First-principles data

| Compound | Case | Method | Remark | Result |
|---|---|---|---|---|
| Si(111) with a single hydrogen atom chemisorbed on each first-layer silicon atom | etch step (*Si)3SiCl + H2O(g) → (*Si)2SiCl(OH) + *SiH (H2O breaking the Si-Si back bond), 1.15 nm² supercell | r2SCAN+rVV10 | its k-points omit Γ, so the gap may be too wide | E_HOMO − E_vac of the slab before reaction -5.26 eV; slab conduction band minimum (CBM) including surface states, relative to vacuum, before reaction -3.83 eV |
| monolayer MoS2, after replacing 5.7 S per nm² by O | 1.40 nm² cell | HSE06//r2SCAN+rVV10 | - | E_HOMO of the slab (vs. vacuum level) -6.44 eV; CBM of the slab vs. vacuum -5.20 eV |